DFT results

| Formula | Space group | Case | Theory | Remark | Result |
|---|---|---|---|---|---|
| Hf3VSi4Ge4 | #21 | - | DFT-PBE | doubtful: it includes the strain energy of another functional's geometry | ΔHf -0.38 eV/atom |
| GaAlSb2 (11-20) surface | #156 | 8.7 Å film | PBE+D3(BJ) | - | calculated direct gap Eg,dir 1.269 eV |
| WTiO4 (010) surface | #65 | 3.5 Å film | DFT-PBE | - | work function 4.65 eV |
| Al8Te4SeS3 | - | neutral Se on the Te site (site 1 of 2) in a sheet, 32-atom cell | DFT (r2SCAN) | - | thickness d from the bottommost to the topmost atom 5.087 Å; average outward movement of the atoms coordinating the defect site -0.060 Å; largest displacement magnitude among host-lattice atoms 0.089 Å |